DFT results

non-crystalline InGaZnO4 formed by cooling at 3 kelvin per picosecond, In atom (bonded to 6 O; 3.66 Å from the defect) at interstitial H (charge -1; as H on metal; nearest metals Zn at 1.8 Å, In at 2.0 Å, Zn at 2.1 Å, Ga at 3.1 Å and Ga at 3.4 Å) by LAK on r2SCAN geometries (remark: such values missed their lab check, which had only other elements; a learned potential made the glass; usually not the lowest form at this charge; includes a lasting rearrangement of the glass) -> QCC C_Q for In-115 -228 MHz